Calculated properties

HSE06 hybrid DFT gives CN2Zn (I-4m2) (remark: without LO-TO splitting) a highest-frequency Γ mode without LO–TO splitting of 2120 cm⁻¹.

r2SCAN+rVV10 predicts that BiI2SbSe2 (P2_1/m) (remark: without LO-TO splitting) has a highest-frequency Γ mode without LO–TO splitting of 216 cm⁻¹.

r2SCAN meta-GGA predicts that F6K2Pt (P-3m1) (remark: without LO-TO splitting) has a highest-frequency Γ mode without LO–TO splitting of 594 cm⁻¹.

r2SCAN meta-GGA predicts that Cu2As3P (P-1) (remark: without LO-TO splitting) has a highest-frequency Γ mode without LO–TO splitting of 361 cm⁻¹.

r2SCAN+rVV10 predicts that FITl (C2/m) (remark: without LO-TO splitting) has a highest-frequency Γ mode without LO–TO splitting of 253 cm⁻¹.

r2SCAN+rVV10 gives GePb2S4 (P2_1) (remark: without LO-TO splitting) a highest-frequency Γ mode without LO–TO splitting of 405 cm⁻¹.

r2SCAN meta-GGA predicts that BCl3H4Li4 (Cc) (remark: without LO-TO splitting) has a highest-frequency Γ mode without LO–TO splitting of 2480 cm⁻¹.

r2SCAN meta-GGA predicts that La2MgO4 (P42/ncm) (remark: without LO-TO splitting) has a highest-frequency Γ mode without LO–TO splitting of 674 cm⁻¹.

r2SCAN meta-GGA gives O21P6SiTh2 (P6_3/m) (remark: without LO-TO splitting) a highest-frequency Γ mode without LO–TO splitting of 1286 cm⁻¹.

r2SCAN+rVV10 gives NaP3Si2 (Cmc2_1) (remark: without LO-TO splitting) a highest-frequency Γ mode without LO–TO splitting of 507 cm⁻¹.

r2SCAN meta-GGA gives LuO4Sb (C2/c) (remark: without LO-TO splitting) a highest-frequency Γ mode without LO–TO splitting of 748 cm⁻¹.

r2SCAN meta-GGA predicts that Ba2CaF6 (P-62m) (remark: without LO-TO splitting) has a highest-frequency Γ mode without LO–TO splitting of 377 cm⁻¹.